- Rh₂Cs₃H₉ (P6₃/mmc): r2SCAN hole effective mass in the ab plane 25 m_e, hole effective mass along the c axis 16 m_e